Simulation summary

Q: What does ωB97M-V//ωB97X-D3(BJ) give for gaseous Te(OH)(OtBu) (name: (tert-butoxo)(hydroxo)tellurium)?
A: The Te 5p character of the vertically ionized orbital is 86 %, the O 2p character of the vertically ionized orbital is 9 % and the root-mean-square orbital radius r_rms of the electron removed by vertical ionization is 1.7 Å.